{"formula": "amorphous indium gallium oxide with an atomic In:Ga ratio of 1:5", "case": "H atom (of a hydroxyl; nearest O at 0.972 and 2.09 Å; its O has Ga at 1.89 Å (which has 4 O), Ga at 1.91 Å (5 O)) at interstitial H (charge -1; as a hydroxyl; nearest metals Ga at 2.5 Å, Ga at 2.6 Å, Ga at 2.8 Å, Ga at 3.0 Å and Ga at 3.2 Å)", "xc": "r²SCAN", "remark": "such values missed their lab check, which had only other elements; a learned potential made the glass; metals trap two of the electrons, and in HSE06 such forms are almost never as stable as charge +1; includes a lasting rearrangement of the glass", "quadrupole coupling C_Q of ²H [MHz]": 0.271, "field-gradient asymmetry η": 0.09}
{"formula": "amorphous gallium zinc oxide with an atomic Ga:Zn ratio of 1:1", "case": "H atom (neighbours Zn at 1.59 Å (which has 3 O), Ga at 2.14 Å (4 O); nearest O at 2.42 and 2.49 Å) at interstitial H (charge -1; as H on metal; nearest metals Zn at 1.6 Å, Ga at 2.1 Å, Ga at 2.4 Å, Zn at 3.0 Å and Zn at 3.1 Å)", "xc": "HSE06 on r2SCAN geometries", "remark": "such values missed their lab check, which had only other elements; a learned potential made the glass; usually not the lowest form at this charge", "quadrupole coupling C_Q of ²H [MHz]": 0.071, "field-gradient asymmetry η": 0.20}
{"formula": "amorphous In-Ga-Zn-O (In:Ga:Zn = 4:1:1)", "case": "H atom (neighbours Zn at 1.56 Å (which has 3 O), In at 2.35 Å (6 O); nearest O at 2.66 and 2.67 Å) at interstitial H (charge -1; as H on metal; nearest metals Zn at 1.6 Å, In at 2.4 Å, Ga at 2.9 Å, In at 3.0 Å and In at 3.0 Å)", "xc": "HSE06 on r2SCAN geometries", "remark": "such values missed their lab check, which had only other elements; a learned potential made the glass; usually not the lowest form at this charge", "quadrupole coupling C_Q of ²H [MHz]": 0.065, "field-gradient asymmetry η": 0.21}
{"formula": "amorphous gallium zinc oxide with an atomic Ga:Zn ratio of 1:2", "case": "H atom (of a hydroxyl; nearest O at 0.974 and 2.00 Å; its O has Ga at 1.94 Å (which has 3 O), Ga at 1.99 Å (5 O)) at interstitial H (charge -1; as a hydroxyl; nearest metals Ga at 2.3 Å, Ga at 2.5 Å, Ga at 2.5 Å, Zn at 3.0 Å and Zn at 3.5 Å)", "xc": "LAK on r2SCAN geometries", "remark": "such values missed their lab check, which had only other elements; a learned potential made the glass; metals trap two of the electrons, and in HSE06 such forms are almost never as stable as charge +1", "quadrupole coupling C_Q of ²H [MHz]": 0.264, "field-gradient asymmetry η": 0.11}
{"formula": "amorphous Ga-Zn oxide (Ga:Zn = 5:1)", "case": "H atom (neighbours Zn at 1.68 Å (which has 4 O), Ga at 1.73 Å (5 O); nearest O at 2.53 and 2.54 Å) at interstitial H (charge -1; as H on metal; nearest metals Zn at 1.7 Å, Ga at 1.7 Å, Zn at 2.8 Å, Ga at 3.1 Å and Ga at 3.1 Å)", "xc": "r²SCAN", "remark": "such values missed their lab check, which had only other elements; a learned potential made the glass; usually not the lowest form at this charge; the sign means little, as η is near 1", "quadrupole coupling C_Q of ²H [MHz]": 0.046, "field-gradient asymmetry η": 0.91}
{"formula": "amorphous In-Ga-Zn-O (In:Ga:Zn = 5:1:3)", "case": "H atom (of a hydroxyl; nearest O at 0.994 and 1.68 Å; its O has Ga at 1.97 Å (which has 4 O), In at 2.16 Å (5 O), Zn at 2.35 Å (5 O)) at interstitial H (charge +1; as a hydroxyl; nearest metals Ga at 2.3 Å, In at 2.5 Å, Ga at 2.8 Å, In at 2.9 Å and Zn at 3.0 Å)", "xc": "HSE06 on r2SCAN geometries", "remark": "such values missed their lab check, which had only other elements; a learned potential made the glass; includes a lasting rearrangement of the glass", "quadrupole coupling C_Q of ²H [MHz]": 0.211, "field-gradient asymmetry η": 0.11}
{"formula": "Ga2O3 (amorphous)", "case": "H atom (neighbours Ga at 1.51 Å (which has 3 O); nearest O at 2.25 and 2.46 Å) at interstitial H (charge -1; as H on metal; nearest metals Ga at 1.5 Å, Ga at 2.4 Å, Ga at 3.1 Å, Ga at 3.2 Å and Ga at 3.3 Å)", "xc": "r²SCAN", "remark": "such values missed their lab check, which had only other elements; a learned potential made the glass; usually not the lowest form at this charge", "quadrupole coupling C_Q of ²H [MHz]": 0.099, "field-gradient asymmetry η": 0.02}